Compound  Space group  Case  Theory  Remark  Energy relative to the R-3m order with 25% unlike pairs [meV/atom]
PtSSe  R3m, #160  R3m configuration, 50% heteroatomic pairs  HSE06+D3(BJ)  doubtful: it includes the strain energy of another functional's geometry  -1.288